First-principles data

crystal	symmetry	system	functional	enthalpy relative to the Fd-3m phase [meV per atom]
rhombohedral PbSnO3	R-3c, No. 167	at 6 GPa	PET-OMAD-S (machine-learned potential)	-143.9